First-principles data

crystal & space group & system & functional & result \\
\hline
Ru2Si & Pnma & Pb_Ru center (site 1 of 2), 6.25% Pb-doped & vdW-DF-cx & D(E) averaged from about 0.4 eV below to about 0.4 eV above E_F 0.766 states/eV per atom \\
Ca4MgAu & F-43m & In_Mg center, 1 out of 4 & hybrid DFT (HSE06) & D(E) averaged from about 0.4 eV below to about 0.4 eV above E_F 0.681 states/eV per atom \\
BaSrZn2 & R3m & Vac_Ba^0 center, 28-atom host supercell & optPBE-vdW & D(E) averaged from about 0.4 eV below to about 0.4 eV above E_F 0.939 states/eV per atom \\
Hf3Zr2C2N3 & R3m & Ta_Zr center (next to 6 N), 16.7% Ta-doped & DFT (r2SCAN) & D(E) averaged from about 0.4 eV below to about 0.4 eV above E_F 0.237 states/eV per atom \\
MgLa2FeO6 & R-3 & neutral Fe-on-Mg antisite, 40-atom cell & DFT-PBEsol & D(E) averaged from about 0.4 eV below to about 0.4 eV above E_F 0.374 states/eV per atom; near-E_F spin polarization -92.73 %; net magnetic moment of the simulation cell (spin only) 12 Bohr magnetons; largest local spin magnetic moment μ_spin 3.304 Bohr magnetons \\
MnPt3Al2 & P4/mmm & Co_Pt center (next to 8 Al and 4 Pt), 1 out of 12 & DFT (r2SCAN) & D(E) averaged from about 0.4 eV below to about 0.4 eV above E_F 0.302 states/eV per atom; near-E_F spin polarization 6.30 %; net magnetic moment of the simulation cell (spin only) 1.313 Bohr magnetons; largest local spin magnetic moment μ_spin 4.242 Bohr magnetons \\
V4InC2Sb & P-6m2 & Hg_In center, 1 out of 4 & N12 & D(E) averaged from about 0.4 eV below to about 0.4 eV above E_F 0.830 states/eV per atom \\
BaAgHgGa3 & P63/mmc & - & DFT (r2SCAN) & D(E) averaged from about 0.4 eV below to about 0.4 eV above E_F 0.340 states/eV per atom; arithmetic mean of the Voigt and Reuss shear moduli 25.35 GPa; modulus of elasticity (Hill average) 65.91 GPa; frequency of the highest optical mode at Γ in the computed cell 185.4 1/cm; Voigt-Reuss-Hill Poisson ratio ν_VRH 0.300; longitudinal acoustic velocity (polycrystalline average) 3.328 km/s \\
K4Au7Ge2 & R-3m & Ga_Ge center, 1 out of 4 & DFT-PBEsol & D(E) averaged from about 0.4 eV below to about 0.4 eV above E_F 0.243 states/eV per atom \\
MgRuAs & Pnma & As_i^0 center, 24-atom host supercell & DFT-PBEsol & D(E) averaged from about 0.4 eV below to about 0.4 eV above E_F 0.374 states/eV per atom \\
Zr8C4O3 & C2/m & B_C center (site 3 of 3), 1 out of 8 & SG4 & D(E) averaged from about 0.4 eV below to about 0.4 eV above E_F 0.334 states/eV per atom \\
Ba2Pt3ZnSi4 & P-4m2 & B_i^0 center, 30-atom host supercell & DFT (LDA) & D(E) averaged from about 0.4 eV below to about 0.4 eV above E_F 0.438 states/eV per atom \\